DFT results

Formula; Symmetry; Case; Theory; Calculated band gap [eV]; measured
Zn6S3Se2Te; P-4m2; -; B1WC; 1.93; -
Hg2SeTe; P3m1; +2.25% uniaxial strain along [1-100]; LAK; 0.00; -
Ge2Sn3; R3m; +4.5% biaxial strain in the (0001) plane; r²SCAN+rVV10; 0.00; -
FeRuZrSc; F-43m, #216; -2.25% (001) biaxial strain, out-of-plane dimension fixed; HSE06; 0.00; -
delafossite InCuO2; R-3m, #166; applied [0001]–[1-100] shear of +3.6%; HSE06; 1.70; -
Hg2Cd4S4TeSe; P1, #1; +1.5% equibiaxial strain in (001); r²SCAN; 0.59; -
VWTa2C4; Amm2, #38; -; HSE06; 0.00; -
Sc2BaTe4; Cccm, #66; -; r²SCANh+SOC; 2.34; -
o-HfO2; Pca21, #29; at a pressure of 5 GPa; HSE06; 6.11; HfO2 (phase not stated) at ambient pressure: band gap = 5.5 eV (approximate)
Ga2Se2Te; I41md, #109; -; r²SCAN+D3(BJ); 2.12; -
TiV2Mo; Fm-3m; -; OFR2; 0.00; -
ZnSr2Se2F2; P-4m2, #115; -; GW (G0W0@r²SCAN); 3.79; -
Ca2CdO3; Immm; -; HSE06; 2.14; -
lithium niobite (NbLiO2); -; +2.4% equibiaxial strain in (11-20); HSE06; 2.18; -
MoPtAl2; P4/mmm; -; HSE06; 0.00; -
orthorhombic GeS; -; -; GW (G0W0@PBE); 1.65; band gap = 1.6 eV
Zn4S2SeTe; Pm; +1.6% uniaxial strain along [100]; WC; 0.73; -
RhIrMo2; I4/mmm, #139; -; HSE06; 0.00; -
Rb4HgP2; R-3m; -; GW (G0W0@r²SCAN); 1.72; -
ZnTiSi; Cmcm, #63; -; HSE06; 0.00; -
ordered In0.75Ga0.25Te0.25S0.75; Pm, #6; -; revM06; 3.11; -
Nb2Mo3; R-3m; -; HSEsol; 0.00; -
AlP; P42/mnm; -; HSE06; 2.52; AlP (F-43m): band gap = 2.45 eV (300 K, indirect)
CaB2ZrO6; R-3c, #167; -; PBEsol; 4.51; -